First-principles data

| crystal | case | method | remark | quadrupole coupling C_Q of ¹¹⁵In [MHz] |
|---|---|---|---|---|
| amorphous In-Ga oxide (In:Ga = 2:1) | In atom (bonded to 6 O; 3.40 Å from the defect) at an O vacancy holding one H (charge -1; as H on metal; the missing O was bonded to 2 In and 1 Ga; nearest metals In at 1.9 Å, In at 2.0 Å, Ga at 2.8 Å, In at 3.4 Å and In at 3.4 Å) | HSE06 on r2SCAN geometries | such values missed their lab check, which had only other elements; a learned potential made the glass; it may ionize in a larger cell; metals trap two of the electrons, and in HSE06 such forms are almost never as stable as charge +1; includes a lasting rearrangement of the glass; the sign means little, as η is near 1 | -317 |